{"compound": "W2S2SeTe", "space_group": "P3m1", "system": "Sb substituting for Te (site 1 of 2), 1 in 8", "method": "r2SCAN+rVV10", "a [Å]": 3.270, "length of lattice vector c [Å]": 26.38, "⟨dNN⟩ (dopant site, 3-fold coordination) [Å]": 2.764, "lattice volume change on a per-atom basis [%]": -0.466}
{"compound": "Au3CuIn2Sn6", "space_group": "P-3m1", "method": "DFT (r2SCAN)", "a [Å]": 4.422, "length of lattice vector c [Å]": 17.20, "volumetric mass density [g/cm³]": 9.102, "avg. NN distance rNN [Å]": 2.809, "shortest interatomic distance d_min [Å]": 2.740}